First-principles data

According to DFT (LDA), K₂CsSbO₄ (I-4) has a C11 of 87.83 GPa, a C12 of 23.04 GPa, a C13 of 20.82 GPa, a C33 of 64.34 GPa and a C44 of -3.13 GPa.
According to DFT-PBEsol, KCu2VO4 (I-42m) (remark: doubtful: the cell is unstable against strain in DFT) has a C11 of 32.82 GPa, a C12 of 223.7 GPa, a C13 of 73.62 GPa, a C33 of 89.30 GPa and a C44 of 35.63 GPa.
At the DFT-r2SCAN level, AlPTe₃Se (P1) shows an atomic volume of 32.4 A^3/atom.
According to DFT-r2SCAN, Na2SnZrS4 (P2/m) (on the lattice of Na2SnZrSe4) (remark: without LO-TO splitting) has a highest optical phonon frequency at Γ of 284 cm-1.
According to DFT-PBEsol, bismuth oxyselenide (Immm) (remark: without LO-TO splitting) has a highest optical phonon frequency at Γ of 328 cm-1.
At the HSE06+D3(BJ) level, NiPt₂Se₆ (R-3) shows an E_f of -0.42 eV per atom.
At the DFT-r2SCAN level, Mg2CdZn2O5 (R3m) shows an a-axis lattice constant of 3.273 Å, a unit-cell edge length c of 40.80 Å, a ρ of 4.892 g/cm³ and an average distance from each atom to its closest neighbor of 1.981 Å.
According to MACE-MPA-0 (machine-learned potential), Zn₄Te₃Se (Cm) (remark: doubtful: this method may have relaxed the cell to another structure than the given one) has an arithmetic mean of the Voigt and Reuss shear moduli of 8.56 GPa, an E_VRH of 21.19 GPa, a frequency of the highest optical mode at Γ in the computed cell of 215.0 cm-1 and a formation energy referenced to the I4/m phases of ZnSe and ZnTe of 5.492 meV atom⁻¹.
According to SevenNet-l3i5+D3(BJ) (machine-learned potential), Y₂LuAlO₆ (R-3) has a K0 of 142 GPa.
According to DFT-HSE06, Sc₄Se₃O₄ (Amm2) has a ρ of 4.755 g/cm³, an average distance from each atom to its closest neighbor of 2.217 Å, an a-axis lattice constant of 8.017 Å, a b-axis length of 3.579 Å, a unit-cell edge length c of 11.70 Å and a mean Sc-site bond distance (CN = 4) of 2.116 Å.
At the PET-MAD-S 1.6 (machine-learned potential) level, Ti₂MoSi₂ (C2/m) (remark: doubtful: it relaxed to a cell whose proportions differ from the given one's by over 8%) shows an arithmetic mean of the Voigt and Reuss shear moduli of 44.85 GPa, an E_VRH of 122.3 GPa, a Voigt-Reuss-Hill Poisson ratio ν_VRH of 0.364, a longitudinal wave speed cL in a polycrystal of 6.124 km s⁻¹, an isotropic aggregate VS of 2.833 km s⁻¹ and a Debye characteristic temperature from elastic data of 387.6 K.
According to rigid-ion Morse (force field), Sr₂CoO₃ (Immm) (remark: doubtful: it relaxed to a cell whose proportions differ from the given one's by over 8%; without LO-TO splitting) has a highest optical phonon frequency at Γ of 551 cm-1.